crystal & symmetry & case & method & remark & E_surf [J/m^2] & experimental value \\
\hline
rhombohedral AgGaNBr & R3m & (112̄0) face, 5.0 Å film & DFT-PBEsol & - & 0.64 & - \\
GeSi2N4 & P21/m & (010) surface, 5.9 Å film & revPBE & doubtful: it includes the strain energy of another functional's geometry & 2.15 & - \\
hcp hafnium & P6₃/mmc & (101̄0) face, 13.7 Å film & DFT-PBE & doubtful: it includes the strain energy of another functional's geometry & 1.88 & - \\
CrB-type nickel monoboride & - & (001) face, 8.9 Å film & DFT (LDA) & doubtful: it includes the strain energy of another functional's geometry & 2.99 & - \\
InAlN2 & Pna21 & (100) surface, 14.4 Å film & PBE+D3(BJ) & doubtful: it includes the strain energy of another functional's geometry & 1.93 & - \\
zinc-blende gallium nitride & F4̄3m & (110) face, 6.4 Å film & DFT-PBEsol & - & 1.92 & - \\
L10 NiFe & P4/mmm & (101) face, 8.1 Å film & MACE-MPA-0 (machine-learned potential) & - & 2.26 & - \\
trigonal lithium aluminum disulfide (LiAlS₂) & P3m1 & (112̄0) face, 9.4 Å film & PET-OMat-S (machine-learned potential) & - & 0.27 & - \\
fluorite-type platinum dialuminide & - & (110) face, 6.3 Å film & PET-MAD-S 1.6 (machine-learned potential) & - & 1.48 & - \\
tetragonal RuNiSi₄ & P4/mmm & (101) face, 9.6 Å film & DFT-r2SCAN & doubtful: it includes the strain energy of another functional's geometry & 1.30 & - \\
orthorhombic magnesium germanium nitride & - & (010) face, 13.3 Å film & DFT-PBEsol & - & 1.80 & - \\
trigonal TaVC & P3m1 & (112̄0) face, 6.0 Å film & MACE-MPA-0 (machine-learned potential) & - & 2.99 & - \\
cubic magnesium telluride (MgTe) & Fm3̄m & (110) face, 8.4 Å film & DFT-PBEsol & - & 0.52 & - \\
hexagonal aluminum monoxycarbide (Al₂CO) & P6̄m2 & (112̄0) face, 8.6 Å film & DFT-PBEsol & - & 1.35 & - \\
wurtzite magnesium oxide & P6₃mc & (101̄0) face, 5.7 Å film & SevenNet-0+D3(BJ) (machine-learned potential) & - & 1.57 & MgO (Fm-3m): surface energy 1.2 J/m² (298 K) \\
chalcopyrite silver indium sulfide & I4̄2d & (110) face, 8.2 Å film & PBEsol+D3 & doubtful: it includes the strain energy of another functional's geometry & 0.66 & - \\